Formula, Space group, System, expt., Functional, WF [eV]
LiMoC2, R-3m, "(11-20) surface, 9.2 Å slab", -, PBEsol, 4.6
Nb5Te4, I4/m, "(001) surface, 7.3 Å slab", -, PBEsol, 4.2
Pb2SSe, R-3m, "(11-20) surface, 6.5 Å slab", -, optB88-vdW, 4.4
rock-salt ScN, Fm-3m, "(110) surface, 11.1 Å film", -, PBEsol, 3.2
Pd2Au, Cmcm, "(001) surface, 9.9 Å slab", -, PBEsol, 5.4
AlCu, -, "(11-20) thin film, roughly 8 Å in thickness, corresponding to a {110} face of the cubic parent", -, PBE, 4.5
FeNiB, Ima2, "(010) surface, 10.0 Å film", -, PW91, 4.0
ZrTiSnSe6, -, "neutral Se vacancy (next to 1 Sn and 2 Zr) in a sheet, 27-atom cell", -, PBEsol, 5.3
PtRu2GaAl2, Cmmm, "(100) surface, 10.6 Å slab", -, PBEsol, 4.9
FeCl2, R-3m, "free-standing 2D crystal, 2 layers thick", -, rev-vdW-DF2, 5.7
rock salt ZrN, Fm-3m, "(110) surface, 6.4 Å slab", ZrN (Fm-3m): work function 3.9 eV, PBEsol, 3.0
FeB-type LaSi, -, "(010) surface, 7.9 Å slab", -, PBE, 2.9